Benchmark for magnesioferrite (MgFe2O4)

### Net moment
| source | value | notes |
|---|---|---|
| lab | 0.157 μB | saturation moment per atom, spinel, 0 K |
| r2SCAN+U | 0 μB/atom | calculated |
| DFT (r2SCAN) | 0 μB/atom | calculated |
| PBE+U | 0 μB/atom | calculated |
| hybrid DFT (HSE06) | 1.429 μB/atom | calculated |